First-principles data

Task: estimate the PBE result for Ni₂Au in Immm, orthorhombic (on the lattice of PtNi2).
Answer: total magnetic moment per atom 0.33 Bohr magnetons per atom

Q: What does HSEsol give for MnCl2 in P-3m1 (remark: not the ground state)?
A: The total magnetic moment per atom is 1.67 Bohr magnetons per atom.

Task: estimate the PBE+U result for Ni₂Na₂O₃ in P2₁/c, monoclinic.
Answer: total magnetic moment per atom 0.00 Bohr magnetons per atom

Task: estimate the r2SCAN result for VMn₄RbO₇ in Cmc2₁, orthorhombic.
Answer: total magnetic moment per atom 0.00 Bohr magnetons per atom

Q: What does optB86b-vdW give for Pb4AlRuTa2O12 in I4/mmm?
A: The total magnetic moment per atom is 0.05 Bohr magnetons per atom.

Task: estimate the r2SCAN result for Sn2VSiGe4 in Pm (on the lattice of Sn2PbSiGe4).
Answer: total magnetic moment per atom 0.16 Bohr magnetons per atom

Q: What does WC give for AlRuBi₂O₆ in R-3, rhombohedral?
A: The total magnetic moment per atom is 0.10 Bohr magnetons per atom.

Experimentally, PtFe3 (Pm-3m) has a saturation moment per atom of 2.2 μB (Cu3Au (L1_2) type, ordered, extrapolated to 0 K, magnetization).
Q: What does WC give for L12 PtFe₃ in Pm-3m, cubic?
A: The total magnetic moment per atom is 2.15 Bohr magnetons per atom.

Q: What does r2SCAN+rVV10 give for NbRuO₄ in Cmmm, orthorhombic?
A: The total magnetic moment per atom is 0.21 Bohr magnetons per atom.

Q: What does LDA give for Co9PtNi2 in P4/mmm (+4.5% biaxial strain in the (001) plane)?
A: The total magnetic moment per atom is 1.37 Bohr magnetons per atom.

When Ni0.75Pt0.25 (alloy) at ambient pressure is measured, the saturation moment per atom is 0.44 μB.
Task: estimate the PBE result for Ni₃Pt in P2/m, monoclinic (at 8 GPa).
Answer: total magnetic moment per atom 0.50 Bohr magnetons per atom

As measured, unstrained GaMn3 (D022, I4/mmm) has a saturation moment per atom of 0.26 μB.
Q: What does PBEsol give for D022 GaMn₃ in I4/mmm, tetragonal (+2% uniaxial strain along [100])?
A: The total magnetic moment per atom is 0.40 Bohr magnetons per atom.